First-principles data

Calculations on BaAg2GeSeS3 (Cm, No. 8) with HSE06 + spin-orbit coupling yield an intrinsic electrical conductivity in the most conductive direction divided by the relaxation time at 900 K of 0.00052 ×10¹⁸ per Ω m s, an undoped conductivity-to-relaxation-time ratio in the second most conductive principal direction at 900 K of 0.00050 ×10¹⁸ per Ω m s and an undoped electrical conductivity normalised by relaxation time τ (third principal axis, 900 K) of 0.00029 ×10¹⁸ per Ω m s.